First-principles data

Heusler GaCo2Fe; DFT-PBEsol; crystallographic density D_x: 9.043 g cm⁻³; mean NN distance: 2.439 Å; unit cell dimension a: 5.634 Å; average nearest-neighbor distance at the 12-coordinate Co site: 2.565 Å [experiment: a = 5.737 Å (298 K)]
Pb2H7NS (space group Cc); r2SCAN+rVV10; crystallographic density D_x: 4.855 g cm⁻³; mean NN distance: 1.481 Å; unit cell dimension a: 7.160 Å; cell length b: 11.13 Å; unit-cell edge length c: 8.618 Å; β angle of the conventional unit cell: 111.3 degrees
MoWNbTe6 (space group P3m1); r2SCAN+rVV10; crystallographic density D_x: 8.011 g cm⁻³; mean NN distance: 2.748 Å; unit cell dimension a: 3.595 Å; unit-cell edge length c: 21.08 Å; average nearest-neighbor distance at the 3-coordinate Te site: 2.748 Å
D022 titanium trialuminide (space group I4/mmm); DFT-r2SCAN; crystallographic density D_x: 3.422 g cm⁻³; mean NN distance: 2.704 Å; unit cell dimension a: 3.824 Å; unit-cell edge length c: 8.551 Å; average nearest-neighbor distance at the 12-coordinate Ti site: 2.813 Å [experiment: density 3.4 g/cm³, a = 3.84, c = 8.596 Å (tI8)]
In2AgLiSe4 (space group Ama2); DFT-r2SCAN; crystallographic density D_x: 5.009 g cm⁻³; mean NN distance: 2.552 Å; unit cell dimension a: 8.552 Å; cell length b: 8.545 Å; unit-cell edge length c: 11.98 Å
Mg2PdY3 (space group P4/mmm); DFT-r2SCAN; crystallographic density D_x: 4.609 g cm⁻³; mean NN distance: 3.160 Å; unit cell dimension a: 3.644 Å; unit-cell edge length c: 11.44 Å; average nearest-neighbor distance at the 14-coordinate Mg site: 3.469 Å
ruthenium diselenide (space group P6_3/mmc); r2SCAN+D3(BJ); crystallographic density D_x: 7.075 g cm⁻³; mean NN distance: 2.487 Å; unit cell dimension a: 3.427 Å; unit-cell edge length c: 11.95 Å; d_min(Ru–any atom): 2.487 Å [experiment: RuSe2 (pyrite, Pa-3): density 8.25 g/cm³]
Mo14NbCu (space group Cmmm); DFT-r2SCAN; crystallographic density D_x: 9.960 g cm⁻³; mean NN distance: 2.705 Å; unit cell dimension a: 6.308 Å; cell length b: 8.915 Å; unit-cell edge length c: 8.892 Å; average nearest-neighbor distance at the 8-coordinate Cu site: 2.739 Å
Fe4P5O13 (space group P-1); DFT-r2SCAN (remark: not the ground state); crystallographic density D_x: 3.436 g cm⁻³; mean NN distance: 1.689 Å; unit cell dimension a: 8.839 Å; cell length b: 9.002 Å; unit-cell edge length c: 9.017 Å; average nearest-neighbor distance at the 3-coordinate P site: 1.639 Å
Hg4PbSeTe4 (space group Imm2); DFT-r2SCAN; crystallographic density D_x: 7.283 g cm⁻³; mean NN distance: 2.813 Å; unit cell dimension a: 4.687 Å; cell length b: 23.38 Å; unit-cell edge length c: 6.654 Å; average nearest-neighbor distance at the 4-coordinate Pb site: 3.045 Å
PbGeS2 (space group P4/mmm); DFT-r2SCAN; crystallographic density D_x: 6.061 g cm⁻³; mean NN distance: 2.865 Å; unit cell dimension a: 4.055 Å; unit-cell edge length c: 5.729 Å; average nearest-neighbor distance at the 6-coordinate Pb site: 2.867 Å
C10H4Cl2N4Te4 (space group P2_1/c); HSE06+D3; crystallographic density D_x: 3.217 g cm⁻³; mean NN distance: 1.393 Å; unit cell dimension a: 4.571 Å; cell length b: 24.82 Å; unit-cell edge length c: 8.104 Å; β angle of the conventional unit cell: 121.3 degrees
PbCu7 (space group I4/mmm); DFT-PBEsol; crystallographic density D_x: 10.38 g cm⁻³; mean NN distance: 2.529 Å; unit cell dimension a: 3.835 Å; unit-cell edge length c: 14.19 Å; Cu-site bond distance averaged over the first neighbor shell: 2.675 Å
W4TaTi (space group F-43m); DFT-r2SCAN; crystallographic density D_x: 15.47 g cm⁻³; mean NN distance: 2.787 Å; unit cell dimension a: 7.453 Å; average nearest-neighbor distance at the 6-coordinate W site: 2.635 Å
MnAgF3 (space group Pm-3m); DFT-r2SCAN (remark: doubtful); crystallographic density D_x: 5.315 g cm⁻³; mean NN distance: 2.217 Å; average nearest-neighbor distance at the 6-coordinate Mn site: 2.048 Å
Zn3SeTe2 (space group I-4m2); DFT-PBEsol; crystallographic density D_x: 5.636 g cm⁻³; mean NN distance: 2.548 Å; unit cell dimension a: 4.202 Å; unit-cell edge length c: 17.70 Å; average nearest-neighbor distance at the 4-coordinate Zn site: 2.568 Å
CuO2 (space group P42/mnm); r2SCAN+D3(BJ); crystallographic density D_x: 5.713 g cm⁻³; mean NN distance: 1.887 Å; unit cell dimension a: 4.342 Å; unit-cell edge length c: 2.946 Å; d_min(Cu–any atom): 1.887 Å
In3Rh (space group Cmcm); DFT-r2SCAN; crystallographic density D_x: 8.941 g cm⁻³; mean NN distance: 2.767 Å; unit cell dimension a: 3.880 Å; cell length b: 9.727 Å; unit-cell edge length c: 8.806 Å; d_min(Rh–any atom): 2.756 Å
NbPbS3 (space group Pm-3m); DFT-r2SCAN; crystallographic density D_x: 5.837 g cm⁻³; mean NN distance: 2.616 Å; unit cell dimension a: 4.831 Å; average nearest-neighbor distance at the 12-coordinate Pb site: 3.416 Å
Mg3Y2LuN3O3 (space group C2/m); DFT-r2SCAN; crystallographic density D_x: 5.745 g cm⁻³; mean NN distance: 2.244 Å; unit cell dimension a: 10.15 Å; cell length b: 4.700 Å; unit-cell edge length c: 6.506 Å; β angle of the conventional unit cell: 106.2 degrees
MoHf7 (space group P4/mmm); DFT-r2SCAN; crystallographic density D_x: 13.28 g cm⁻³; mean NN distance: 2.965 Å; unit cell dimension a: 4.860 Å; unit-cell edge length c: 7.121 Å; Hf-site bond distance averaged over the first neighbor shell: 3.165 Å
Pd8Ge2Bi (space group C2/m); DFT-r2SCAN; crystallographic density D_x: 11.29 g cm⁻³; mean NN distance: 2.513 Å; unit cell dimension a: 14.92 Å; cell length b: 3.942 Å; unit-cell edge length c: 6.462 Å; β angle of the conventional unit cell: 111.1 degrees
LiAg2TaSe4 (space group Ima2); DFT-r2SCAN; crystallographic density D_x: 5.499 g cm⁻³; mean NN distance: 2.457 Å; unit cell dimension a: 8.361 Å; cell length b: 8.262 Å; unit-cell edge length c: 12.58 Å
CdAg7 (space group Fm-3m); DFT-r2SCAN; crystallographic density D_x: 10.23 g cm⁻³; mean NN distance: 2.919 Å; unit cell dimension a: 8.257 Å; average nearest-neighbor distance at the 12-coordinate Cd site: 2.919 Å